Simulation summary

## interstitial N at the metastable form of the coincidence interface of IrAl(110) with O-terminated α-quartz SiO2(0001), most stable interstitial site, 1.27 nm² per solute atom, 10:6 coincidence of surface unit cells, 0° in-plane rotation, strain in SiO2 of 1.4% and -0.6%
r2SCAN results
remark: not checked against measurements; an idealized interface, with no sites tried inside the SiO2; the partner has distorted; the clean interface may be only metastable; the host has moments that may be an artifact
segregation energy from an interstitial site in bulk IrAl (negative if bound): -3.74 eV

## interstitial O at the Σ5 (310)[001] symmetric tilt grain boundary in IrAl with the CsCl structure, solute concentration at the boundary of 1 atom/0.85 nm²
RPBE results
remark: not checked against measurements
segregation energy from an interstitial site in bulk IrAl (negative if bound) (most stable site): -2.85 eV

## interstitial carbon at the coincidence boundary between IrAl(110) and the Ta-terminated (0001) surface of WC-type TaN, Γ = 1/1.14 atoms/nm², 9:16 interface supercell, twisted by 5.9°, TaN lattice strained -0.4% and -4.2%
RPBE results
remark: not checked against measurements; an idealized interface, with no sites tried inside the TaN
segregation energy from an interstitial site in bulk IrAl (negative if bound) (most stable site): -3.96 eV